Calculated properties

GaO6Sc3 (12-32) surface (R-3, No. 148); r²SCAN; surface formation energy 1.57 J/m2